DFT results

[DFT-r2SCAN] 2H-AgNiO2 in P63/mmc, Cd substituting for Ag, 1 in 8: DOS near E_F (about ±0.4 eV) = 0.386 states/eV per atom, DOS spin polarization near E_F = 99.09 %, net spin magnetization integrated over the cell = 9 μB, maximum local spin moment = 1.121 μB
[DFT-PBEsol] hexagonal CaRuO3 (calcium ruthenium oxide) in P6322, In_{Ca}, 1 of 6 replaced: DOS near E_F (about ±0.4 eV) = 0.553 states/eV per atom
[DFT-PBEsol] tetragonal ZrTi5C6 (zirconium titanium carbide) in P4/mmm, neutral V_{Ti} (site 2 of 3), 48-atom host supercell: DOS near E_F (about ±0.4 eV) = 0.215 states/eV per atom
[DFT-HSE06] rock-salt TiC, Na_{Ti}, 1 of 16 replaced: DOS near E_F (about ±0.4 eV) = 0.196 states/eV per atom
[DFT-r2SCAN] orthorhombic Cr3C2 (chromium carbide) in Cmcm, Ti_{Cr} (site 2 of 2), 1 of 18 replaced: DOS near E_F (about ±0.4 eV) = 0.722 states/eV per atom
[r²SCAN+rVV10] trigonal Sc-Co-Zn compound ScCoZn in P31m: DOS near E_F (about ±0.4 eV) = 0.729 states/eV per atom
[MS1] KNi2TeSe in Cmcm: DOS near E_F (about ±0.4 eV) = 0.773 states/eV per atom
[HISS] orthorhombic Y-Ga-Sn compound Y5Ga2Sn in Fmmm, neutral V_{Y} (14-fold site), 32-atom host supercell: DOS near E_F (about ±0.4 eV) = 0.540 states/eV per atom
[optB86b-vdW] tetra-auricupride (AuCu): DOS near E_F (about ±0.4 eV) = 0.275 states/eV per atom
[DFT-PBEsol] tetragonal CaCuO2 (calcium copper oxide) in P4/mmm: DOS near E_F (about ±0.4 eV) = 0.188 states/eV per atom
[vdW-DF2] Pd13Si2 in P-1: DOS near E_F (about ±0.4 eV) = 0.832 states/eV per atom
[DFT-r2SCAN] L21 NbRu2Al, Sb_{Ru}, 12.5% Sb substitution: DOS near E_F (about ±0.4 eV) = 0.649 states/eV per atom
[HSE12s] monoclinic W2N3 (tungsten nitride) in Cm, Sn_{W} (site 1 of 3), 1 of 12 replaced (remark: doubtful: the average over energy may be far from the value at the Fermi level itself, and can even change the other way): DOS near E_F (about ±0.4 eV) = 0.134 states/eV per atom
[DFT-PBEsol] tetragonal IrPdNi2Si2 (iridium palladium nickel silicide) in P4mm: DOS near E_F (about ±0.4 eV) = 0.399 states/eV per atom
[DFT-HSE06] trigonal Ta3TiV2C6 (tantalum titanium vanadium carbide) in P3m1, neutral Ti_{Ta} (site 1 of 3), 48-atom host supercell: DOS near E_F (about ±0.4 eV) = 0.302 states/eV per atom
[r²SCAN+rVV10] trigonal BiCo2F9 (bismuth cobalt fluoride) in P321, O_{F} (next to 1 Co), 1 of 27 replaced (remark: not the ground state; doubtful: the cells may differ in a second way, such as a distortion that only some of them made, so their differences needn't come from the stated change): DOS near E_F (about ±0.4 eV) = 0.070 states/eV per atom, DOS spin polarization near E_F = -75.42 %
[DFT-PBEsol] monoclinic Ca-Cu-In compound CaCu4In8 in C2/m, neutral Ca_{In} (10-fold site), 26-atom host supercell: DOS near E_F (about ±0.4 eV) = 0.332 states/eV per atom
[DFT-r2SCAN] tetragonal V-Pd-Ni compound V2Pd9Ni in P4/mmm, Au_{Pd} (site 2 of 4), 1 of 36 replaced: DOS near E_F (about ±0.4 eV) = 0.952 states/eV per atom, DOS spin polarization near E_F = 21.34 %, net spin magnetization integrated over the cell = 17.13 μB, maximum local spin moment = 1.609 μB
[TM] D022 VNi3 in I4/mmm: DOS near E_F (about ±0.4 eV) = 0.814 states/eV per atom
[DFT-PBEsol] hexagonal ordered TiP0.5Sb0.5 in P63/mmc, Ge_{Sb}, 1 of 8 replaced: DOS near E_F (about ±0.4 eV) = 0.523 states/eV per atom
[DFT-r2SCAN] Sc3Ir2Co in P-3m1, neutral Ir vacancy (site 1 of 3), 36-atom cell: DOS near E_F (about ±0.4 eV) = 0.453 states/eV per atom, DOS spin polarization near E_F = -5.35 %, net spin magnetization integrated over the cell = 1.891 μB, maximum local spin moment = 1.245 μB
[DFT-HSE06] monoclinic Pd3PtGe2 (palladium platinum germanide) in C2/c: DOS near E_F (about ±0.4 eV) = 0.158 states/eV per atom
[AM05] Sr2Au4ZnAl3 in P-4m2: DOS near E_F (about ±0.4 eV) = 0.498 states/eV per atom
[DFT-HSE06] CoAuIn3 in P3m1, Pb substituting for In (9-fold site), 1 in 18: DOS near E_F (about ±0.4 eV) = 0.270 states/eV per atom
[DFT-r2SCAN] tetragonal Sc2Ir5P2 (scandium iridium phosphide) in P4/mmm, Ag_{Ir} (14-fold site), 1 of 20 replaced: DOS near E_F (about ±0.4 eV) = 0.295 states/eV per atom
[DFT-r2SCAN] tetragonal Ta-Nb-Mo compound TaNb2Mo13 in P4/mmm (remark: doubtful): DOS near E_F (about ±0.4 eV) = 0.449 states/eV per atom
[optB88-vdW] 1T-NbS2: DOS near E_F (about ±0.4 eV) = 0.541 states/eV per atom
[r²SCAN+rVV10] tetragonal SrNi2Si2 (strontium nickel silicide) in I4/mmm, neutral V_{Sr}, 25-atom host supercell: DOS near E_F (about ±0.4 eV) = 0.580 states/eV per atom
[DFT-PBEsol] La3TiPd12 in P4/mmm, neutral Pd vacancy (site 1 of 5), 32-atom cell: DOS near E_F (about ±0.4 eV) = 0.299 states/eV per atom
[DFT-r2SCAN] tetragonal Sr2MgIr4Ge3 (strontium magnesium iridium germanide) in P-4m2, neutral H_{i}, 30-atom host supercell: DOS near E_F (about ±0.4 eV) = 0.343 states/eV per atom
[DFT-r2SCAN] tetragonal Pt-Ni-Cu-Al compound PtNi3CuAl3 in P4mm: DOS near E_F (about ±0.4 eV) = 0.411 states/eV per atom
[DFT-PBEsol] triclinic Fe2Bi5O12 (iron bismuth oxide) in P-1 (remark: not the ground state; doubtful: it relaxed to a cell whose proportions differ from the given one's by over 8%): DOS near E_F (about ±0.4 eV) = 0.293 states/eV per atom, DOS spin polarization near E_F = -31.50 %, maximum local spin moment = 1.789 μB